DFT results

monoclinic ordered Si0.5Ge0.5 [Cm], -0.8% biaxial strain in the (010) plane by Tersoff (force field) -> mean atomic volume 21.0 Å³/atom
monoclinic InSc6YN8 [C2/m], +1.6% uniaxial strain along [001] by SevenNet-0 (machine-learned potential) -> mean atomic volume 12.2 Å³/atom
InNaSe [P4/mmm] by DFT-LDA -> Debye characteristic temperature from elastic data 188.4 K
rhombohedral ordered Zn0.5Hg0.5Te [R3m] by DFT-LDA -> mean atomic volume 30.5 Å³/atom